Crystal, Symmetry, Case, Theory, Remark, Result
D022 NbAl3, I4/mmm, "+3.6% uniaxial strain along [001], other dimensions held", PBEsol, -, density of electronic states g(E) within roughly 0.2 eV on either side of the Fermi level 0.147 states/eV per atom; total energy per atom referenced to zero strain 16.54 meV atom⁻¹; uniaxial stress σ (positive in tension) 9.306 GPa
AgSr₂O₄, I4/mmm, -, LDA (VWN), doubtful, density of electronic states g(E) within roughly 0.2 eV on either side of the Fermi level 0.177 states/eV per atom
PdMgF₄, Cmmm, (010) in-plane biaxial strain of +2%, r2SCAN+rVV10, -, density of electronic states g(E) within roughly 0.2 eV on either side of the Fermi level 0.892 states/eV per atom
CdAg, P6̄m2, -, r2SCAN, -, density of electronic states g(E) within roughly 0.2 eV on either side of the Fermi level 0.297 states/eV per atom; mean Fermi speed 13.12 10⁵ m/s; isotropic shear modulus μ (Hill approximation) 23.40 GPa; Young's modulus (Voigt–Reuss–Hill average) 64.12 GPa; elastic modulus C11 99.39 GPa; elastic modulus C12 69.65 GPa